PBEsol run on TiFeAs (P-62m) finished: DOS within ~0.2 eV of EF = 0.836 states/eV per atom, G_VRH = 104.6 GPa, Young's modulus E in the Hill approximation = 268.4 GPa, elastic modulus C11 = 341.7 GPa, elastic modulus C12 = 127.2 GPa, elastic modulus C13 = 146.7 GPa
PBEsol run on CaIn₂Sb (P4/mmm), at 4.5 GPa finished: DOS within ~0.2 eV of EF = 0.433 states/eV per atom
SCAN run on ScGeSbTe₄ (R3m) finished: DOS within ~0.2 eV of EF = 0.093 states/eV per atom
HSE12s run on TiRhPtCu (Pmmm), at 6 GPa finished: DOS within ~0.2 eV of EF = 0.148 states/eV per atom